When a Tc dopant on a Ga site in monoclinic IGZO (space group P2/m, No. 10) (with its cations ordered, net spin 3 μB at charge +1 and 4 μB at charge 0) is calculated with hybrid DFT (HSE06) (remark: such energies were too low in their lab check), the vertical photoionization energy for electron emission from charge state 0 is 1.68 eV and the E_em^vert (h⁺ capture, initial q = 0) is 1.34 eV.

When Ge-doped tetragonal ZrO2 (P42/nmc) with 6.25% of the cation sites substituted (clamped to the polar phase's (111) plane at -1% biaxial strain, in its own lowest orientation, one quasi-random Zr30Ge2O64 cell) is calculated with DFT-PBEsol (remark: not checked against measurements), the shortest pseudocubic lattice parameter is 5.049 Å, the middle pseudocubic lattice parameter is 5.053 Å and the length of the longest pseudocubic cell edge is 5.214 Å.

When an isolated pair of neutral Ca and Ti atoms (lowest electronic state found, spin-unrestricted) is calculated with scalar-relativistic r²SCAN, the ⟨S²⟩ at 0.5 Å is 0.00, the ⟨S²⟩ at 0.6 Å is 0.00, the ⟨S²⟩ at 0.7 Å is 0.00, the ⟨S²⟩ at 0.8 Å is 2.00, the ⟨S²⟩ at 0.9 Å is 1.00 and the ⟨S²⟩ at 1 Å is 6.01.

When a free pair of neutral neon and germanium atoms (lowest electronic state found, relative to the separate atoms) is calculated with scalar-relativistic r²SCAN (remark: not checked against measurements), the energy relative to the separated atoms at R = 0.15 Å is 10678.2 eV, the energy relative to the separated atoms at R = 0.2 Å is 6135.1 eV, the energy relative to the separated atoms at R = 0.25 Å is 3929.7 eV, the energy relative to the separated atoms at R = 0.3 Å is 2584.8 eV, the energy relative to the separated atoms at R = 0.35 Å is 1747.7 eV and the energy relative to the separated atoms at R = 0.4 Å is 1219.6 eV.

We ran harmonic transition-state theory on r²SCAN+rVV10//rev-vdW-DF2 on the reaction HCHO* → HCO* + H* on Ru(0001) (remark: the same calculation in rev-vdW-DF2 missed its lab check on barriers) and found that its lg(k_fwd/s⁻¹) at 200 °C is 13.0, its lg(k_fwd/s⁻¹) at 300 °C is 13.1, its lg(k_fwd/s⁻¹) at 400 °C is 13.1, its 300 °C reverse rate constant per site at unit coverages, log10(k/s⁻¹) is 7.4 and its base-10 logarithm of the reactive sticking coefficient at 300 °C is 0.0.

When 3-hexyne adsorbed on α-cristobalite SiO2(101) with 2.4 OSiMe3 and 2.4 OH per nm² (coverage 0.61 per nm², intact) is calculated with RPBE-D3//r²SCAN+rVV10 (remark: not checked against measurements; distant slab atoms move, so it may depend on the cell's size; one of several forms of this termination; at best metastable, as a reacted form is lower in r2SCAN+rVV10), the electronic adsorption energy ΔE_ads, exothermic negative is -0.68 eV.

We ran rev-vdW-DF2 on the CHC(O)CFO/Cu(111) adsorption system and found that its Bader charge on the adsorbate (net) is -0.85 e, its ΔWF on adsorption, 0.9 nm² per adsorbate is 0.89 eV and its upper end of the adsorbate's harmonic vibrational spectrum is 2937 cm⁻¹.

We ran PBE0-D3(BJ)//ωB97X-D3(BJ) on the gas-phase dissociative electron attachment e⁻ + ZrS2 → ZrS⁻ + S (remark: not checked against measurements) and found that its 0 K thermochemical limit for the reaction is 3.77 eV.

We ran RPBE//rev-vdW-DF2 on AlF3* → AlF2* + F* on Mo(321) (remark: this method puts whole depositions too far uphill) and found that its reaction energy with each species adsorbed separately is -0.23 eV.

We ran rev-vdW-DF2//r²SCAN+rVV10 on the reaction SiH2Cl2(g) → SiH2Cl* + Cl* (dissociative adsorption) at two neighbouring rebonded atoms at a step's foot (bare Ge and bare Ge) on otherwise H-covered Si(001)-2×1 with rebonded SB steps (4.73 nm² cell) (remark: not checked against measurements) and found that its pre-reaction adsorption energy, negative when bound is -0.61 eV and its energy change on going from the separated reactants to the product is -1.80 eV.

We ran CCSD(T)//ωB97X-D3(BJ) on the gas-phase dissociative electron attachment e⁻ + TiCl3(SMe) → TiCl2(SMe) + Cl⁻ (remark: not checked against measurements; some of this molecule's thresholds have a large triples correction) and found that its 0 K thermochemical limit for the reaction is 0.67 eV.

We ran rev-vdW-DF2 on r²SCAN+rVV10 geometries on one Al atom on free-standing monolayer 1H-MoTe2 with one Mo vacancy (remark: the same calculation in r2SCAN+rVV10 missed its lab check) and found that its E_sheet + E_free atom − E_sheet+atom at the most stable site is 4.93 eV and its energy at the most stable site relative to an adatom on the pristine sheet is -3.60 eV.

We ran DFT (r2SCAN) on an O atom (bonded to 2 Ga and 1 Zn; 2.69 Å from the defect) at interstitial H (charge -1; as a hydroxyl; nearest metals Ga at 2.5 Å, Ga at 2.6 Å, Ga at 2.6 Å, Ga at 2.7 Å and Ga at 2.8 Å) in amorphous oxide of Ga and Zn in the atomic ratio 5:1 (remark: such values missed their lab check; a learned potential made the glass; metals trap two of the electrons, and in HSE06 such forms are almost never as stable as charge +1; the sign means little, as η is near 1) and found that its ¹⁷O C_Q is 4.01 MHz and its η (EFG) is 0.92.

When the oxidative attack of Br2 on the Ge–S bond of the GeH2(OH)–SGeH3 cluster model of GeS2 in water (3 further explicit waters, etchant at 1 mol/L, multistep oxidation) is calculated with ωB97M-V/SMD//B3LYP-D4 (remark: this method missed its lab check; no saddle was found, so a constrained structure stands in for it; in ωB97M-V/SMD it lies below a neighboring minimum, so is no barrier from that side), the G(TS1) − G(separated reactants) for S–Br formation at 25 °C is 29.6 kJ mol⁻¹ and the Gibbs energy of the fourth transition state relative to the separated reactants (Br-Br breaks, 25 °C) is -21.5 kJ/mol.

When interstitial Co in 4H-SiC (space group P63mc) (4H polytype, charge 0, spin 1/2, about Cs symmetry, nucleus: C with 4 Si at 1.88 to 1.89 Å, 4.76 Å from the atom with the most spin, mean of 2 alike) is calculated with hybrid DFT (HSE06) (remark: this charge is never the stable one), the smallest-magnitude principal component of the carbon-13 HFC tensor is 3.61 MHz, the ¹³C hyperfine tensor eigenvalue with the second-largest absolute value is 3.74 MHz, the principal ¹³C hyperfine coupling constant of largest magnitude is 6.55 MHz and the core spin-polarisation contribution to the ¹³C Fermi contact term is -0.86 MHz.

When an O atom (bonded to C, and to Si of the surface) of intact adsorbed EtCOOH on CoSi2(111) without adsorbates, its outer trilayer consisting of one Co plane between two Si planes (coverage 0.91 per nm²) is calculated with r²SCAN on r²SCAN+rVV10 geometries (remark: at best metastable, as a reacted form is lower), the net Bader charge of the oxygen atom in the ground state is -1.36 e, the net Bader charge of the core-ionized oxygen atom, core-hole charge included is -0.83 e and the gain in QTAIM electron population of the adsorbate due to the core hole (exaggerates the charge transfer) is 0.59.